Relaxed structures from a DFT study of the aqueous oxidation of the Ge-Si bond of Ge(OH)2F-SiH3 (a cluster model of SiGe) by peracetic acid; 3 further explicit waters, multistep oxidation

They can include metastable forms and fragments. Learned potentials proposed many of the starting structures.

An intermediate (2 C, 1 F, 1 Ge, 15 H, 8 O and 1 Si atoms, singlet), relaxed in B3LYP-D4 in a continuum of water:
28
pbc="F F F"
O -2.2 0.565 -1.916
Ge -2.603 0.343 -0.126
O -2.837 -1.439 -0.097
F -4.338 0.836 -0.171
Si -1.302 1.699 1.51
O -0.055 0.425 0.817
O 1.276 0.691 1.332
C 2.178 0.932 0.379
C 3.523 1.242 0.963
O 1.938 0.9 -0.819
O -0.355 -2.301 0.903
O 0.182 -0.286 -2.358
O 0.22 -2.734 -1.694
H -2.223 1.499 -2.184
H -2.07 -1.885 0.326
H -0.392 2.802 1.093
H -2.557 2.536 1.731
H -1.135 1.191 2.898
H 1.092 -3.133 -1.839
H 3.821 2.245 0.621
H 4.249 0.517 0.565
H 3.516 1.207 2.059
H -0.091 -2.757 1.716
H -0.137 -1.345 1.026
H -0.776 0.057 -2.215
H 0.777 0.192 -1.701
H 0.093 -2.707 -0.71
H 0.205 -1.296 -2.109
